According to PET-OMat-S (machine-learned potential), a (110)-oriented surface of Nb4Ru5Co in C2/m (thickness t = 11.9 Å) has a surface energy γ of 2.50 J/m^2.
According to HSE06, the (11-20) surface of SrAuBi in P-6m2 (7.2 Å film) (remark: doubtful: it includes the strain energy of another functional's geometry) has a surface energy γ of 0.57 J/m^2.
At the PET-OMAD-S (machine-learned potential) level, a (10-10)-oriented surface of MgZn5Se4Te2 in P31m (thickness t = 12.4 Å) shows a surface energy γ of 0.29 J/m^2.
At the PBEsol+D3(BJ) level, a (100)-oriented surface of CsAuClF2 in C2/m (thickness t = 9.4 Å) (remark: doubtful: it includes the strain energy of another functional's geometry) shows a surface energy γ of 0.31 J/m^2.
At the r2SCAN level, a (11-20)-oriented surface of Nb4GeC2Sb in P-6m2 (thickness t = 4.9 Å) shows a surface energy γ of 2.02 J/m^2.
At the PBEsol level, a (001)-oriented surface of Mn5Fe2 in C2/c (thickness t = 12.5 Å) (remark: doubtful) shows a surface energy γ of 3.66 J/m^2.
According to LDA, a (100)-oriented surface of BaMgAg2In in I-4m2 (thickness t = 6.8 Å) (remark: doubtful: it includes the strain energy of another functional's geometry) has a surface energy γ of 0.77 J/m^2.
At the PBEsol level, the (110) surface of Sc8PdCu2 in C2/m (13.4 Å film) shows a surface energy γ of 1.56 J/m^2.
According to r2SCAN, the (10-10) surface of RaSr2S3 in P-3m1 (11.3 Å film) has a surface energy γ of 1.12 J/m^2.
According to HSE06, a (010)-oriented surface of TlInF3 in C2/m (thickness t = 6.5 Å) (remark: doubtful: it includes the strain energy of another functional's geometry) has a surface energy γ of 0.23 J/m^2.
According to r2SCAN, a (001)-oriented surface of CoTi2S4 in C2/m (thickness t = 5.1 Å) has a surface energy γ of 1.57 J/m^2.
At the PBEsol level, a (11-20)-oriented surface of Pb2CdSn2S5 in R-3m (thickness t = 6.1 Å) shows a surface energy γ of 0.48 J/m^2.
At the HISS level, a (110)-oriented surface of ZrAg2In in Fm-3m (thickness t = 7.1 Å) (remark: doubtful: it includes the strain energy of another functional's geometry) shows a surface energy γ of 1.32 J/m^2.
At the r2SCAN level, a (110)-oriented surface of Cr3CAs in Cmcm (thickness t = 8.4 Å) (remark: not the ground state; doubtful) shows a surface energy γ of 1.46 J/m^2.
At the HSE06 level, the (100) surface of YAgSe2 in P-421m (16.6 Å film) shows a surface energy γ of 0.48 J/m^2.
According to CHGNet 0.3.0 (machine-learned potential), a (100)-oriented surface of LuCoO3 perovskite (thickness t = 5.4 Å) has a surface energy γ of 0.78 J/m^2.
According to PBEsol, a (110)-oriented surface of ThNiPb in F-43m (thickness t = 9.3 Å) has a surface energy γ of 1.40 J/m^2.
At the PBEsol level, the (100) surface of TiV3 in P4/nmm (6.0 Å film) shows a surface energy γ of 2.55 J/m^2.
According to r2SCAN, a (001)-oriented surface of BaAsF in Cmcm (thickness t = 8.7 Å) has a surface energy γ of 0.44 J/m^2.
At the EAM (force field) level, a (001)-oriented surface of Pt6AuCu5 in Immm (thickness t = 11.6 Å) shows a surface energy γ of 2.36 J/m^2.
At the PBEsol level, a (100)-oriented surface of AuAl8 in I4/mmm (thickness t = 8.5 Å) shows a surface energy γ of 1.17 J/m^2.
At the SevenNet-l3i5 (machine-learned potential) level, a (100)-oriented surface of Ti5PdSb2 in I4/mcm (thickness t = 10.4 Å) shows a surface energy γ of 1.17 J/m^2.
At the PET-MAD-S 1.6 (machine-learned potential) level, the (10-10) surface of ThNF in R-3m (5.7 Å film) shows a surface energy γ of 1.38 J/m^2.
According to HSE06, a (010)-oriented surface of AuAgBiSe3 in P21/m (thickness t = 8.2 Å) (remark: doubtful: it includes the strain energy of another functional's geometry) has a surface energy γ of -0.02 J/m^2.
According to PBEsol, a (010)-oriented surface of In2B2PAs3 in Cm (thickness t = 5.6 Å) has a surface energy γ of 0.36 J/m^2.
According to mBEEF, a (100)-oriented surface of TiTa2NbC4 in I-4m2 (thickness t = 11.0 Å) (remark: doubtful: it includes the strain energy of another functional's geometry) has a surface energy γ of 1.53 J/m^2.
At the PBEsol level, a (010)-oriented surface of Ba2CoN2 in C2/m (thickness t = 5.6 Å) shows a surface energy γ of 0.49 J/m^2.
At the PBEsol level, a (11-20)-oriented surface of UBi2O6 in P-3m1 (thickness t = 5.8 Å) shows a surface energy γ of 0.62 J/m^2.
At the PBEsol+D3(BJ) level, a (11-20)-oriented surface of SrSbAsO6 in P312 (thickness t = 10.2 Å) (remark: doubtful: it includes the strain energy of another functional's geometry) shows a surface energy γ of 1.35 J/m^2.
According to HSE06, a (0001)-oriented surface of Mg4Pt3 in R-3m (thickness t = 14.1 Å) (remark: doubtful: it includes the strain energy of another functional's geometry) has a surface energy γ of 0.93 J/m^2.
According to LDA, a (010)-oriented surface of CsCuAs in C2/m (thickness t = 4.1 Å) has a surface energy γ of 0.74 J/m^2.
According to PBEsol, a (001)-oriented surface of CoPtSi2 in P21 (thickness t = 4.7 Å) has a surface energy γ of 1.03 J/m^2.